Simulation summary

1. the aqueous equilibrium [In(H2O)6]³⁺ + C5H5N ⇌ [In(C5H5N)(H2O)5]³⁺ + H2O, ligand, in any protonation state: pyridine: ωB97M-V/SMD//B3LYP-D4 with no outer waters (remark: this method missed its lab check; the method's mean absolute error on like measurements is 8.1 log units) log10 of the binding constant at 25 °C 4.3, standard Gibbs energy of reaction at 25 °C -24.4 kJ/mol
2. fluorite-type H2La [Fm-3m], geometry optimized at the r²SCAN level: PBEsol + Boltzmann transport with a constant relaxation time (remark: the same calculation in r2SCAN missed its lab check on Hall coefficients for a constant mean free path) ordinary weak-field Hall coefficient at 295 K (negative if electron-like) -0.982 ×10⁻¹⁰ m³/C
3. HCl attack on a SiF3-OSiH3 cluster representing SiO2 with Si–O bond rupture in aqueous medium, 1 M pre-complexed etchant, +3 explicit H2O, associative route: DLPNO-CCSD(T)/CBS//B3LYP-D4 plus ωB97M-V/SMD solvation (remark: this method missed its lab check) Gibbs energy of the reactant complex relative to the separated reactants (25 °C) 25.7 kJ/mol, Gibbs energy of the first transition state relative to the separated reactants (Si-O forms, 25 °C) 46.1 kJ/mol, Gibbs energy of the first intermediate relative to the separated reactants (adduct, 25 °C) 37.3 kJ/mol, Gibbs energy of the second transition state relative to the separated reactants (H transfer, 25 °C) 70.2 kJ/mol, Gibbs energy of the second intermediate relative to the separated reactants (adduct, 25 °C) 47.9 kJ/mol, Gibbs energy of the third transition state relative to the separated reactants (Si-Cl forms and 2 H transfers, 25 °C) 78.2 kJ/mol
4. zincite (OZn), B at an interstitial site: DD-RSH-CAM (remark: this charge state isn't settled) distance from the B atom to its nearest neighbour, O (charge +3) 1.37 Å, distance from the B atom to its nearest neighbour, O (charge +1) 1.35 Å
5. tetragonal (P42/nmc) ZrO2 with Ce on 6.25% of the cation sites, clamped to the polar phase's (111) plane at -3% biaxial strain, in its own lowest orientation, one quasi-random Zr30Ce2O64 cell: HSE06 on r2SCAN+rVV10 geometries (remark: the same calculation in r2SCAN+rVV10 missed its lab check; the tetragonal cell is distorted, and is tetragonal only on average) energy relative to the polar Pca21 film -43.9 meV per formula unit
6. bare Mo(110), reaction MoO2Cl2 → MoO2Cl2* (between the inhibitors) at a full inhibitor layer of butanal (bound by butanal → C4H7O* + ½ H2; 5.9 per nm²), 1.54 nm² cell, gas at 10 Pa: transition-state theory on r2SCAN+rVV10 (remark: not checked against measurements; from a constrained structure, not a true saddle; other bonds change too; the adsorbed precursor is ionized, so this holds only at about one per cell; the top may be a constrained point on the way into the layer; with estimated vibrations) log10 of the net rate per site in s⁻¹, ignoring competing reactions (250 °C) -6.5, log10 of the net rate per site in s⁻¹, ignoring competing reactions (400 °C) -5.3, log10 of the net rate per site in s⁻¹, ignoring competing reactions (550 °C) -4.4
7. surface decomposition of SiBr3Cl* to SiBr3* + Cl* on the Si termination of tetragonal-phase MoSi2(112): rev-vdW-DF2 Cl-Si distance in the transition state (breaking bond) 2.35 Å, magnitude of the transition state's imaginary frequency (rigid slab) 165 cm-1, net Bader charge on the adsorbate in the transition state -0.54 e, zero-point correction to the forward barrier -0.05 eV
8. an isolated pair of neutral N and Mg atoms, lowest electronic state found, relative to the separate atoms: scalar-relativistic MP2 (remark: not checked against measurements; less sure, as one determinant describes the pair poorly) interaction energy (1.3 Å apart) 7.380 eV